Simulation summary

compound, system, method, result
prereaction complex for the ligand exchange MoF₅(g) + BCl₃(g) → MoClF₄(g) + BCl₂F(g), doublet, ωB97X-D3(BJ), Mo–F separation for the bond that undergoes scission in the reaction 1.81 angstrom; Mayer bond order (MBO) of the Mo–F bond cleaved during the reaction 0.95; B–Cl separation for the bond that undergoes scission in the reaction 1.78 angstrom; Mayer bond order (MBO) of the B–Cl bond cleaved during the reaction 1.12; distance between the Mo and Cl atoms that become bonded in the reaction 2.78 angstrom; Mayer bond order of the Mo–Cl bond formed in the reaction 0.34
prereaction complex for the ligand exchange Mo(CH₃)F₅(g) + Al(CH₃)₃(g) → Mo(CH₃)₂F₄(g) + Al(CH₃)₂F(g), singlet, ωB97X-D3(BJ), Mo–F separation for the bond that undergoes scission in the reaction 1.95 angstrom; Mayer bond order (MBO) of the Mo–F bond cleaved during the reaction 0.60; Al–C separation for the bond that undergoes scission in the reaction 1.98 angstrom; Mayer bond order (MBO) of the Al–C bond cleaved during the reaction 1.00; distance between the Mo and C atoms that become bonded in the reaction 3.48 angstrom; Mayer bond order of the Mo–C bond formed in the reaction 0.07